DFT results

the reaction Ti(CH3)F3* + H* → TiF3* + CH4* on Al-terminated γ-TiAl(110); rev-vdW-DF2 (remark: this method missed its lab check; a much lower path may exist); activation energy relative to the separately adsorbed reactants: 1.38 eV
In-Ga-Zn oxide (amorphous, 1:3:6 metal atomic ratio), Zn atom (bonded to 4 O; 3.56 Å from the defect) at an O vacancy holding two H (charge +2; as one H on metal and a hydroxyl; the missing O was bonded to 1 In, 1 Ga and 1 Zn; nearest metals Ga at 2.1 Å, Zn at 2.5 Å, In at 2.7 Å, Zn at 3.3 Å and Ga at 3.5 Å); LAK on r²SCAN geometries (remark: such values missed their lab check; a learned potential made the glass); C_Q(⁶⁷Zn): 22.3 MHz